Computed values

We ran HSE06 hybrid DFT on substitutional silicon on the germanium site (next to 1 Ge, 3 Pd and 5 Zr) in PdZr$_{2}$Ge$_{2}$ in #12 (1-in-12 replacement) and found that its ΔE$_{sub}$ is -0.41 eV. When a (100)-oriented tetragonal AlGaIn₂Te₄ surface in I-42m, #121 (16.6 Å film) is calculated with GGA-PBEsol, the theoretical energy band gap is 0.00 eV. When NbTi$_{2}$CN$_{2}$(1 1 0) surface in #107 (film thickness 6.4 Å) is calculated with WC, the theoretical energy band gap is 0.00 eV. We ran r2SCAN meta-GGA on ordered Hf$_{0.5}$Zr$_{1.5}$N(0 1 0) surface in #38 (film thickness 7.6 Å) and found that its D(E) averaged from about 0.2 eV below to about 0.2 eV above E$_{F}$ is 0.588 states/eV per atom. We ran HSE06 hybrid DFT on the neutral scandium self-interstitial in Sc$_{8}$Se in #189 (supercell of 27 atoms, under selenium-rich conditions) (remark: doubtful: it includes the strain energy of another functional's geometry) and found that its formation enthalpy is 3.64 eV. We ran HISS+SOC on SnGa$_{2}$Te(1 1 0) surface in #122 (film thickness 6.5 Å) and found that its theoretical energy band gap is 0.43 eV. We ran HSE06 hybrid DFT on a neutral interstitial copper atom in PbB$_{2}$O$_{3}$F$_{2}$ in #157 (24 atoms per supercell) and found that its theoretical width of the largest electronic gap close to E$_{F}$ is 3.598 eV, its theoretical occupied-unoccupied gap is 0.421 eV, its total magnetization of the cell is 1 μ_B and its highest spin magnetic moment among all atomic sites is 0.335 μ_B. When an ultrathin sheet of Hf$_{3}$S$_{2}$SeTe$_{3}$ in #157 (number of layers: 3) is calculated with r²SCAN+D3(BJ), the EA is 4.71 eV. We ran HSE06 hybrid DFT on substitutional vanadium on the tantalum site (site 5 of 7) in WTa$_{7}$C$_{4}$ in #6 (1-in-14 replacement) and found that its D(E) averaged from about 0.4 eV below to about 0.4 eV above E$_{F}$ is 0.270 states/eV per atom. We ran MACE-MPA-0 (machine-learned potential) on a neutral rhodium vacancy defect in monoclinic Ca₂RhGeSn in No. 12 (30-atom cell, from the pure elements) and found that its formation enthalpy is 1.91 eV. When Hf substituting for Zn in chalcopyrite ZnSiAs2 in I-42d (10% Hf) is calculated with vdW-DF2, the total magnetization of the cell is 1.926 μ_B and the highest spin magnetic moment among all atomic sites is 0.951 μ_B. When Li$_{3}$NaB$_{4}$C$_{4}$ in #187 is calculated with HSEsol, the mean atomic volume is 8.1 Å3/atom.